Calculated properties

formula & symmetry & system & functional & remark & result \\
\hline
gaseous BMe3(OMe2) & - & name: (dimethyl ether)trimethylboron & binary-encounter-Bethe (BEB) theory on Hartree-Fock orbitals with an ωB97M-V threshold & not checked against measurements & electron energy at the peak of the ionization cross section 76 eV \\
3C-SiC & F-43m & Br on C's site, charge +1 & PBEsol (partly with r2SCAN force constants) + T-matrix & not checked against measurements; the defect's scattering is probably a little low; a charged defect's resonance can depend on the cell's size; from a small supercell, whose images affect the defect strongly & lowest resonant phonon-scattering frequency (sharp or broad, from the scattering phase shifts) 4.2 THz \\
monoclinic ZrO$_{2}$ & - & silicon dopant on a zirconium site next to a strontium dopant on a zirconium site, charge -2, C1 symmetry, local vibrational mode: the highest of 3, mainly a stretch of O-Si & r2SCAN & its lab check passed, but had no case like this; the structure may be metastable in r2SCAN & isotope shift of the harmonic wavenumber (³⁰Si in place of ²⁸Si at the defect's Si) -12.6 cm-1; isotope shift of the harmonic wavenumber (¹⁸O in place of ¹⁶O at an O 1.61 Å from the defect's Si) -28.6 cm-1 \\
rutile SnO2 & P42/mnm & Be migration by the interstitial mechanism, path: the lowest for long-range travel along one line, charge +2 & HSE06 & not checked against measurements & lowest principal value of the saddle's elastic dipole less the ground state's orientation average (positive if it expands the crystal) -2.7 eV; middle principal value of the saddle's elastic dipole less the ground state's orientation average (positive if it expands the crystal) -0.2 eV; highest principal value of the saddle's elastic dipole less the ground state's orientation average (positive if it expands the crystal) 3.1 eV \\
amorphous oxide with a metal composition of In:Ga:Zn = 1:4:1 & - & Ga atom (bonded to 4 O; 3.12 Å from the defect) at interstitial H (charge +1; as a hydroxyl; nearest metals Ga at 2.5 Å, Ga at 2.5 Å, Ga at 2.8 Å, Ga at 2.8 Å and In at 3.0 Å) & r2SCAN & not checked against measurements; a learned potential made the glass; without the cell's charged background, about 0.2 eV higher per unit of positive charge; with the core hole its sign may differ & initial-state Ga 1s binding-energy shift (relative to its element's mean in the defect-free film) -0.34 eV; initial-state Ga 1s binding-energy shift (relative to the same atom without the defect) 0.11 eV \\
an extra Ge atom in hydrogenated amorphous silicon, with 10% H & - & mean over cells' lowest sites & PBEsol on r2SCAN geometries & not checked against measurements; a learned potential made the glass; charge or spin leaves the guest in some cells; a charge between them is left out, as it didn't stay on the guest & transition level above valence band (+2/0) 0.13 eV \\
Si(100)(2×1)-F, one F atop each dimer atom & - & etch step F(g) → F (on the site's own Si), with the surface's Ge-Si (the named bond) parted (the first reaction of F• near the Si-Ge back bond of (*Ge)2(*SiF)SiF; Ge in place of two of the site's Si neighbours), 1.18 nm^2 surface supercell & RPBE//r2SCAN+rVV10 & r2SCAN+rVV10 missed its lab check on barriers; a barrierless path may exist; a lower path may exist; another bond may react more easily; its electronic state is in doubt; semilocal DFT tends to lower or remove radicals' barriers; the etchant has already bound at the start; the path was followed in a higher electronic state; the saddle covers only part of the step; the saddle may be that of another motion & reverse barrier 1.22 eV \\
Rh1 Si1 & Pnma & manganese dopant on a silicon site & optB86b-vdW on r2SCAN geometries & not checked against measurements & solution energy (against bulk Mn and bulk Si) 2.44 eV \\
SiH$_{2}$I$_{2}$ adsorbed at the bare TiN(111) surface terminated by Ti atoms & - & coverage 1.08 per nm², reacted: split into SiH (on Ti), H (on Ti) and 2 × I (on Ti), 1 Si-H and 2 I-Si bonds opened & r2SCAN+rVV10 & the program warned about an electronic state; may include a change of the slab's magnetic state; the slab's magnetism is unchecked; the slab's magnetism is probably much exaggerated & net Bader charge on the adsorbate's original atoms -3.21 e; work function change on adsorption -0.37 eV; magnitude of the adsorbate's Hirshfeld spin moment 0.13 μB \\
α-cristobalite SiO2(101) with 4.9 single silanols per nm² & - & band of the umbrella of CH3 bonded to O (3 modes per cell) at the reacting site before the step O-Hf(OMe)3* + H2O → O-Hf(OH)(OMe)2* + MeOH (earlier: Hf(OMe)4 monomer binds at O-H and loses OMe as MeOH), 1.6 nm² cell & r2SCAN+rVV10 & not checked against measurements & infrared intensity (per cell, field normal to the surface) 0.5 km/mol \\
alpha-Al2O3 & R-3c & Mg on Al's site next to Zn on Al's site, charge +1, spin 3/2, about C1 symmetry, nucleus: O with 3 Al at 1.84 to 1.96 Å and 1 Zn at 1.93 Å, 6.58 Å from the atom with the most spin & DD-PBE0 on HSE06 geometries & - & isotropic ¹⁷O hyperfine coupling a -9.87 MHz; axial ¹⁷O hyperfine coupling b (A∥ = a + 2b) -9.84 MHz; quadrupole coupling eQVzz/h of ¹⁷O -4.75 MHz; net spin on the atom (in its Voronoi cell) 0.171 electrons \\
reaction Hf(CH3O)(MeCp)2(CH3)(g) + SiH3CH3(g) → HfSi(s) + 2 cyclo[C(CH2)CHCHCHCH](g) + HCHO(g) + 2 H2(g) + 2 CH4(g) & - & - & r2SCAN+rVV10//rev-vdW-DF2 & this method missed its lab check, putting depositions too far uphill & electronic reaction energy 5.29 eV; reaction free energy with each gas at 1 bar (200 °C) 1.69 eV; reaction free energy with each gas at 1 bar (300 °C) 1.04 eV; reaction free energy with each gas at 1 bar (400 °C) 0.38 eV \\